{"compound": "the gas-phase oxidative addition RhCl(CO)2 + H2 → RhH2Cl(CO)2", "method": "ωB97M-V//ωB97X-D3(BJ)", "remark": "this method missed its lab check on transition metals' reaction enthalpies; a species has a lower, rearranged form", "enthalpy of reaction at 298 K [kJ mol⁻¹]": -38.5, "Δ_rG(100 °C, 1 bar) [kJ mol⁻¹]": 6.1, "Δ_rG(200 °C, 1 bar) [kJ mol⁻¹]": 18.5, "Δ_rG(300 °C, 1 bar) [kJ mol⁻¹]": 30.9, "Δ_rG(400 °C, 1 bar) [kJ mol⁻¹]": 43.3}